Simulation summary

| crystal | space group | theory | remark | alloy formation enthalpy from the Fm-3m parent compounds AgCl and AgI [meV atom⁻¹] |
|---|---|---|---|---|
| Ag4ICl3 | No. 221 | HSE06 | doubtful: it includes the strain energy of another functional's geometry | 14.64 |